{"formula": "low-density non-crystalline InGaZnO4 (mass density 4.75 g/cm³)", "case": "In atom (bonded to 4 O; to 5 O without the defect; 2.40 Å from the defect) at an O vacancy (charge +2; the missing O was bonded to 2 In and 1 Ga; nearest metals Ga at 2.0 Å, In at 2.4 Å, Zn at 2.8 Å, Ga at 2.8 Å and In at 2.8 Å)", "xc": "r2SCAN meta-GGA", "remark": "such values missed their lab check, which had only other elements; a learned potential made the glass; includes a lasting rearrangement of the glass", "¹¹⁵In quadrupole coupling C_Q (eQV_zz/h) [MHz]": -260, "quadrupole asymmetry parameter η": 0.77}
{"formula": "non-crystalline In2O3", "case": "In atom (with a share of the trapped electrons; neighbours O at 2.11, 2.11, 2.17 and 2.22 Å; nearest metal In at 3.11 Å; 1.99 Å from the defect) at an O vacancy (charge 0; the missing O was bonded to 4 In; nearest metals In at 2.0 Å, In at 2.0 Å, In at 2.4 Å, In at 2.7 Å and In at 4.0 Å)", "xc": "LAK on r2SCAN geometries", "remark": "such values missed their lab check, which had only other elements; a learned potential made the glass; it may ionize in a larger cell; the sign means little, as η is near 1", "¹¹⁵In quadrupole coupling C_Q (eQV_zz/h) [MHz]": 81, "quadrupole asymmetry parameter η": 0.96}